Task: estimate the HSE06 ΔSCF on r²SCAN geometries result for an O atom (neighbours Ga at 1.93 Å (which has 4 O), Zn at 1.93 Å (4 O), In at 2.10 Å (5 O), Zn at 2.34 Å (5 O); H at 2.04 Å; 1.78 Å from the defect) at an O vacancy with one H 3.7 Å away (charge -1; as H on metal; the missing O was bonded to 1 In, 1 Ga and 2 Zn; the metals nearest to the vacant site are Ga at 1.2 Å, Ga at 1.7 Å, Ga at 2.8 Å, Zn at 3.0 Å and In at 3.3 Å) in amorphous phase of InGaZnO4 (3 K/ps quench) (remark: not checked against measurements; a learned potential made the glass; it may ionize in a larger cell; metals trap two of the electrons, and in HSE06 such forms are almost never as stable as charge +1; without the cell's charged background, about 0.2 eV higher per unit of positive charge).
Answer: core-level O 1s binding-energy shift (relative to its element's mean in the defect-free film) -0.75 eV

Q: What does PBEsol ΔSCF on r²SCAN+rVV10 geometries give for an O atom (in a molecule with no bond to the surface; bonded to C and Si; one of 3 alike) of intact adsorbed (3-aminopropyl)triethoxysilane on β-Si3N4(0001) surface with 6.0 NH2 and 6.0 NH groups per nm² (coverage 0.67 per nm²) (remark: not checked against measurements)?
A: The core-level O 1s binding-energy shift (relative to O bonded to C and Si in gaseous APTES) is -0.65 eV.

Q: What does PBEsol ΔSCF on r²SCAN+rVV10 geometries give for an O atom (bonded to C and Si, and to Ru of the surface; one of 2 alike) of intact adsorbed Si(nPr)(OMe)3 on Ru(0001)-(2×2) with 0.25 ML of O in hcp sites (coverage 0.57 per nm²) (remark: not checked against measurements)?
A: The core-level O 1s binding-energy shift (relative to O bonded to C and Si in gaseous Si(nPr)(OMe)3, after adding the adsorbate-free surface's work function) is -0.05 eV.

Q: What does PBEsol ΔSCF on r²SCAN+rVV10 geometries give for an O atom (bonded to H and C, and to 2 Ta of the surface) of intact adsorbed acetic acid on adsorbate-free Ta(110) (coverage 0.81 per nm²) (remark: not checked against measurements; at best metastable, as a reacted form is lower)?
A: The core-level O 1s binding-energy shift (relative to O bonded to H and C in gaseous AcOH, after adding the adsorbate-free surface's work function) is -1.05 eV.

Task: estimate the HSE06 ΔSCF on r²SCAN geometries result for an O atom (neighbours In at 2.14 Å (which has 5 O), In at 2.14 Å (6 O), In at 2.23 Å (6 O), In at 2.30 Å (6 O)) in amorphous In-Zn oxide (In:Zn = 5:1) (defect-free, quenched sample 6) (remark: not checked against measurements; a learned potential made the glass).
Answer: core-level O 1s binding-energy shift (relative to its element's mean in the defect-free film) -0.08 eV

Task: estimate the PBEsol ΔSCF on HSE06 geometries result for an O atom (bonded to 3 Zr at 2.00 to 2.39 Å; 1.6 Å from the defect's centre; 2.0 Å into the amorphous ZrO2 from the interface) at an O vacancy (charge +1; spin moment 1 μB; 2.8 Å into the amorphous ZrO2 from the interface) in a stack of amorphous ZrO2 on amorphous SiO2 (remark: atoms' shifts narrowly missed their lab check; one small model of the interface; the mean of any spin-split line; includes a wider rearrangement of the stack; atoms move off their sites).
Answer: core-level O 1s binding-energy shift (relative to the same atom without the defect) -0.26 eV

Q: What does r²SCAN ΔSCF give for a pair made of a sulfur-on-oxygen substitution and a zirconium-on-hafnium substitution in monoclinic HfO2 (P2_1/c, monoclinic) (charge +2, on the O site with 3 Hf at 2.04 to 2.14 Å, atom: O with 1 S at 1.71 Å, 2 Hf at 2.15 to 2.24 Å and 1 Zr at 2.28 Å, 1.7 Å from the defect) (remark: such values missed their lab check)?
A: The core-level O 1s binding-energy shift (relative to the same site in the perfect crystal) is 2.55 eV, the core-level O 1s binding-energy shift (relative to the mean over O's sites in the perfect crystal) is 2.30 eV, the initial-state part of the O 1s shift (relative to the same site in the perfect crystal) is 2.75 eV and the final-state (screening) part of the O 1s shift (relative to the same site in the perfect crystal) is -0.20 eV.

Task: estimate the HSE06 ΔSCF on r²SCAN geometries result for an O atom (neighbours Zn at 1.91 Å (which has 4 O), Zn at 2.00 Å (4 O), Zn at 2.01 Å (4 O), In at 2.13 Å (4 O); 2.89 Å from the defect) at an O vacancy (charge 0; the missing O was bonded to 1 In and 2 Zn; nearest metals Zn at 1.4 Å, Zn at 1.7 Å, In at 1.9 Å, Zn at 3.4 Å and Zn at 3.5 Å) in In-Zn-O in the amorphous phase (In:Zn at. ratio 1:1) (remark: not checked against measurements; a learned potential made the glass).
Answer: core-level O 1s binding-energy shift (relative to its element's mean in the defect-free film) 0.03 eV

Task: estimate the r²SCAN ΔSCF result for an O atom (neighbours Ga at 1.92 Å (which has 6 O), In at 2.03 Å (4 O), In at 2.20 Å (6 O); 3.03 Å from the defect) at an O vacancy (charge 0; the missing O was bonded to 1 In and 2 Ga; nearest metals In at 1.3 Å, Ga at 1.6 Å, In at 3.5 Å, Ga at 3.5 Å and Ga at 3.5 Å) in In-Ga-O in the amorphous phase (In:Ga at. ratio 1:1) (remark: not checked against measurements; a learned potential made the glass; includes a lasting rearrangement of the glass).
Answer: core-level O 1s binding-energy shift (relative to its element's mean in the defect-free film) -0.44 eV

Q: What does HSE06 ΔSCF on r²SCAN geometries give for a vacancy of O next to a vacancy of O in cubic Y2O3 (Ia-3) (charge 0, atom: O with 4 Y at 2.27 to 2.30 Å, 2.9 Å from the defect) (remark: such values missed their lab check)?
A: The core-level O 1s binding-energy shift (relative to the perfect crystal) is -0.06 eV.

Q: What does r²SCAN ΔSCF on HSE06 geometries give for an O atom (bonded to 2 Al at 1.75 to 1.77 Å and 1 Ga at 2.17 Å; 4.9 Å from the defect's centre; 1.8 Å into the amorphous Al2O3 from the interface) at an O vacancy (charge 0; 2.8 Å into the amorphous In3GaZn2O8 from the interface) in a stack of amorphous Al2O3 on an amorphous In3GaZn2O8 substrate (remark: atoms' shifts narrowly missed their lab check; one small model of the interface; includes a wider rearrangement of the stack)?
A: The core-level O 1s binding-energy shift (relative to the mean line inside the amorphous Al2O3 without the defect) is -0.12 eV.

Task: estimate the r²SCAN ΔSCF on HSE06 geometries result for an O atom (bonded to 2 Al at 1.76 Å and 1 Ga at 2.27 Å; 2.1 Å from the defect's centre; 0.9 Å into the amorphous Al2O3 from the interface) at an O vacancy (charge +2; 1.0 Å into the amorphous Al2O3 from the interface) in a stack of amorphous Al2O3 on β-Ga2O3(-201) (remark: atoms' shifts narrowly missed their lab check; one small model of the interface; the glass has partly ordered).
Answer: core-level O 1s binding-energy shift (relative to the same atom without the defect) 0.80 eV

Q: What does LAK ΔSCF on r²SCAN geometries give for an O atom (neighbours Ga at 1.91 Å (which has 4 O), Ga at 1.93 Å (5 O), In at 2.05 Å (5 O); 1.44 Å from the defect) at an O vacancy (charge +2; the missing O was bonded to 1 In and 2 Ga; nearest metals Ga at 1.7 Å, Ga at 2.0 Å, In at 2.5 Å, Ga at 3.0 Å and Ga at 3.0 Å) in In-Ga-O in the amorphous phase (In:Ga at. ratio 1:2) (remark: not checked against measurements; a learned potential made the glass; without the cell's charged background, about 0.2 eV higher per unit of positive charge)?
A: The core-level O 1s binding-energy shift (relative to its element's mean in the defect-free film) is 0.58 eV.

Q: What does PBEsol ΔSCF on r²SCAN geometries give for a pair made of a lithium-on-magnesium substitution and a vacant oxygen site in MgO (Fm-3m, cubic) (charge +1, atom: O with 5 Mg at 2.03 to 2.13 Å and 1 Li at 2.15 Å, 2.1 Å from the defect) (remark: such values missed their lab check)?
A: The core-level O 1s binding-energy shift (relative to the perfect crystal) is 0.09 eV.

Task: estimate the r²SCAN ΔSCF on HSE06 geometries result for an O atom (bonded to 2 Si at 1.65 Å with an angle of 149°; 3.5 Å from the defect's centre; 0.2 Å into the Si from the interface) at an O vacancy (charge 0; 2.8 Å into the amorphous Al2O3 from the interface) in a stack of Si(001)–Al2O3 interface (remark: atoms' shifts narrowly missed their lab check; one small model of the interface).
Answer: core-level O 1s binding-energy shift (relative to the same atom without the defect) -0.09 eV

Task: estimate the LAK ΔSCF on r²SCAN geometries result for an O atom (neighbours Ga at 1.85 Å (which has 4 O), Ga at 1.87 Å (4 O), Ga at 1.93 Å (4 O)) in am-Ga2O3 (defect-free, quenched sample 6) (remark: not checked against measurements; a learned potential made the glass).
Answer: core-level O 1s binding-energy shift (relative to its element's mean in the defect-free film) 0.41 eV

Q: What does HSE06 ΔSCF on r²SCAN geometries give for an O atom (neighbours In at 2.08 Å (which has 5 O), In at 2.12 Å (3 O), In at 2.15 Å (6 O); 2.79 Å from the defect) at an O vacancy (charge 0; the missing O was bonded to 3 In; nearest metals In at 1.8 Å, In at 2.0 Å, In at 2.6 Å, In at 3.5 Å and In at 3.8 Å) in amorphous In2O3 (remark: not checked against measurements; a learned potential made the glass; the structure isn't a minimum in HSE06)?
A: The core-level O 1s binding-energy shift (relative to its element's mean in the defect-free film) is -0.34 eV.

Task: estimate the HSE06 ΔSCF on r²SCAN+rVV10 geometries result for a surface O atom (bonded to 2 La, and to Zr of the adsorbate; 0.1 Å below the adsorbate-free surface's top heavy atom; one of 2 alike) beside the adsorbed product of the step O-H* + O-Zr(NMe2)3* → (O)2Zr(NMe2)2* + HNMe2 (earlier: Zr(NMe2)4 binds at O-H and loses NMe2 as HNMe2) on hydroxylated hexagonal La2O3(0001), with 10.0 OH per nm² (coverage 0.83 per nm²) (remark: its lab check passed, but had no case like this; one of several forms of this termination; the surface is metastable, as it has a lower form; the substrate's O line converged slowly; the product may have lower forms; a little less sure, as it converged slowly).
Answer: core-level O 1s binding-energy shift (relative to the substrate's own line) 0.40 eV

Q: What does HSE06 ΔSCF on r²SCAN geometries give for a hydroxyl's O at an O vacancy holding two H (charge +2) in a-InGaZnO (In:Ga:Zn = 1:4:1) (remark: a learned potential made the glass; without the cell's charged background, about 0.2 eV higher per unit of positive charge; some sites aren't minima in HSE06; some sites include a lasting rearrangement of the glass)?
A: The core-level O 1s binding-energy shift (relative to its element's mean in the defect-free film, mean over 9 sites) is 1.42 eV, the core-level O 1s binding-energy shift (relative to its element's mean in the defect-free film, lowest of 9 sites) is 0.87 eV and the core-level O 1s binding-energy shift (relative to its element's mean in the defect-free film, highest of 9 sites) is 1.88 eV.

Task: estimate the HSE06 ΔSCF result for an O atom (bonded to 1 Si at 1.61 Å and 1 Hf at 1.99 Å with an angle of 133°; 3.3 Å from the defect's centre; 0.7 Å into the amorphous SiO2 from the interface) at interstitial H (charge -1; 2.3 Å into the amorphous SiO2 from the interface) in a stack of amorphous HfO2 on an amorphous SiO2 substrate (remark: atoms' shifts narrowly missed their lab check; one small model of the interface).
Answer: core-level O 1s binding-energy shift (relative to the same atom without the defect) -0.50 eV

Q: What does r²SCAN ΔSCF give for an O atom (bonded to 1 Si at 1.62 Å and 1 Ru at 1.98 Å with an angle of 117°; 3.2 Å from the defect's centre; 1.9 Å into the amorphous SiO2 from the electrode's outer plane) at Si on Ru's site (in the electrode's outer plane) in a stack of a-SiO2 between two Ru(0001) contacts (1.1 extra O/nm²) (remark: atoms' shifts narrowly missed their lab check; one small model of the interface)?
A: The core-level O 1s binding-energy shift (relative to the same atom without the defect) is -0.98 eV.

Task: estimate the HSE06 ΔSCF on r²SCAN geometries result for an O atom (of a hydroxyl; neighbours In at 2.19 Å (which has 5 O), In at 2.28 Å (6 O), In at 2.32 Å (5 O); H at 0.978 Å; 0.98 Å from the defect) at interstitial H (charge -1; as a hydroxyl; nearest metals In at 2.4 Å, In at 2.7 Å, In at 2.7 Å, In at 3.3 Å and In at 3.4 Å) in In-Zn-O in the amorphous phase (In:Zn at. ratio 2:1) (remark: a learned potential made the glass; it may ionize in a larger cell; metals trap two of the electrons, and in HSE06 such forms are almost never as stable as charge +1; without the cell's charged background, about 0.2 eV higher per unit of positive charge).
Answer: core-level O 1s binding-energy shift (relative to its element's mean in the defect-free film) 1.70 eV

Task: estimate the r²SCAN ΔSCF on HSE06 geometries result for an O atom (bonded to 3 Al at 1.78 to 1.89 Å; 3.2 Å from the defect's centre; 2.8 Å into the amorphous Al2O3 from the interface at the Si face (0001) of 4H-SiC) at an O vacancy (charge 0; 2.9 Å into the amorphous Al2O3 from the interface at the Si face (0001) of 4H-SiC) in a stack of Al2O3-covered 4H-SiC(0001) (remark: atoms' shifts narrowly missed their lab check; one small model of the interface).
Answer: core-level O 1s binding-energy shift (relative to the same atom without the defect) 0.23 eV

Task: estimate the PBEsol ΔSCF on r²SCAN+rVV10 geometries result for an O atom (in C4H10GaO3; bonded to 2 O) of the adsorbed product of the step O-GaEt2* + O3 → O-GaEt(CH2CH2-OOOH)* (earlier: GaEt3 binds at O-H and loses Et as C2H6) on silanol-terminated SiO2 (α-cristobalite, (101) face) with 4.9 single ≡Si–OH sites per nm² (coverage 0.61 per nm²) (remark: not checked against measurements; the product may have lower forms; less sure, as electrons probably drifted into a level that the hole pulls down).
Answer: core-level O 1s binding-energy shift (relative to O bonded to 2 O in gaseous O3) -6.80 eV

Q: What does HSE06 ΔSCF on r²SCAN geometries give for an O atom (neighbours Zn at 1.90 Å (which has 4 O), Zn at 2.01 Å (4 O), Zn at 2.03 Å (4 O), In at 2.29 Å (5 O); 3.36 Å from the defect) at an O vacancy (charge +2; the missing O was bonded to 2 In and 2 Zn; nearest metals In at 2.1 Å, Zn at 2.4 Å, In at 2.6 Å, Zn at 2.8 Å and Zn at 2.8 Å) in a-InGaZnO (In:Ga:Zn = 5:1:3) (remark: not checked against measurements; a learned potential made the glass; includes a lasting rearrangement of the glass; without the cell's charged background, about 0.2 eV higher per unit of positive charge)?
A: The core-level O 1s binding-energy shift (relative to its element's mean in the defect-free film) is -0.30 eV.

Q: What does LAK ΔSCF on r²SCAN geometries give for an O atom (neighbours Ga at 1.99 Å (which has 4 O), In at 2.16 Å (5 O), In at 2.20 Å (5 O), In at 2.28 Å (4 O); 3.99 Å from the defect) at an O vacancy (charge 0; the missing O was bonded to 3 In; nearest metals In at 1.7 Å, In at 2.0 Å, In at 2.2 Å, In at 3.2 Å and In at 3.3 Å) in In-Ga-O in the amorphous phase (In:Ga at. ratio 2:1) (remark: not checked against measurements; a learned potential made the glass)?
A: The core-level O 1s binding-energy shift (relative to its element's mean in the defect-free film) is 0.52 eV.

Task: estimate the HSE06 ΔSCF on r²SCAN geometries result for a hydroxyl's O at interstitial H (charge +1) in a-InGaZnO (In:Ga:Zn = 4:1:1) (remark: a learned potential made the glass; without the cell's charged background, about 0.2 eV higher per unit of positive charge; some sites aren't minima in HSE06; some sites include a lasting rearrangement of the glass).
Answer: core-level O 1s binding-energy shift (relative to its element's mean in the defect-free film, mean over the 11 sites where it's bonded to 3 In) 1.67 eV

Q: What does r²SCAN ΔSCF on HSE06 geometries give for an O atom (bonded to 1 Si at 1.57 Å and 1 Al at 1.90 Å with an angle of 151°; bonded to the added Si; 0.4 Å into the amorphous Al2O3 from the interface) at a Ga dangling bond (backed by two As and one O) with Si in place of the Ga (charge +2; 0.9 Å into the In0.5Ga0.5As from the interface) in a stack of Al2O3 on cation-terminated In0.5Ga0.5As(001) (remark: atoms' shifts narrowly missed their lab check; one small model of the interface; the alloy is an ordered stand-in; includes a wider rearrangement of the stack; the defect has rebonded away from its first site)?
A: The core-level O 1s binding-energy shift (relative to the mean line inside the amorphous Al2O3 without the defect) is 0.36 eV.

Task: estimate the r²SCAN ΔSCF result for an O atom (bonded to 1 Si at 1.71 Å and 2 Al at 2.00 Å; bonded to the added Si; 3.8 Å into the amorphous Al2O3 from the electrode's outer plane) at Si on Al's site (2.2 Å into the amorphous Al2O3 from the electrode's outer plane) in a stack of TiN(001)/a-Al2O3/TiN(001) MIM structure with 5.2 added oxygen atoms per nm² (remark: atoms' shifts narrowly missed their lab check; one small model of the interface; the stack has a lower, rebuilt form; the shift's zero is unsure by a few tenths of an eV).
Answer: core-level O 1s binding-energy shift (relative to the mean line 3 to 5.5 Å from the metal in the amorphous Al2O3 without the defect) -0.04 eV

Task: estimate the HSE06 ΔSCF result for an O atom (bonded to 1 Si at 1.64 Å and 2 Hf at 2.26 to 2.39 Å; 3.0 Å from the defect's centre; 1.4 Å into the amorphous HfO2 from the interface) at an O vacancy with added F (charge +1; 0.5 Å into the amorphous HfO2 from the interface) in a stack of Si(001)–HfO2 interface (remark: atoms' shifts narrowly missed their lab check; one small model of the interface).
Answer: core-level O 1s binding-energy shift (relative to the mean line inside the amorphous HfO2 without the defect) 0.64 eV

Task: estimate the r²SCAN ΔSCF on r²SCAN+rVV10 geometries result for an O atom (bonded to 3 Mo of the surface; one of 2 alike) of reacted SO2 (split into 2 × O (on Mo) and S (on Mo)) on adsorbate-free Mo(110) (coverage 0.89 per nm²) (remark: not checked against measurements; other products may be lower).
Answer: core-level O 1s binding-energy shift (relative to O bonded to S in gaseous SO2, after adding the adsorbate-free surface's work function) -5.06 eV, initial-state part of the O 1s shift (relative to O bonded to S in gaseous SO2, after adding the adsorbate-free surface's work function) -0.61 eV and final-state (screening) part of the O 1s shift (relative to O bonded to S in gaseous SO2, after adding the adsorbate-free surface's work function) -4.45 eV

Task: estimate the PBEsol ΔSCF on r²SCAN+rVV10 geometries result for an O atom (in C12H10Co2O6; bonded to C, and to Al of the surface; O-C 1.19 Å, O-surface Al 2.02 Å) of reacted dicobalt hexacarbonyl tert-butylacetylene (rearranged) on bare AlN(10-10) (coverage 0.59 per nm²) (remark: not checked against measurements; other products may be lower; less sure, as electrons probably drifted into a level that the hole pulls down).
Answer: core-level O 1s binding-energy shift (relative to O bonded to C in gaseous CCTBA) -0.82 eV